Simulation summary

* ZnO (zinc oxide) (P3m1), (0001)-plane biaxial strain: +1.2%: Tersoff (force field) elastic strain energy 2.331 meV atom⁻¹, average in-plane stress (σxx + σyy)/2 (tensile > 0) 2.647 GPa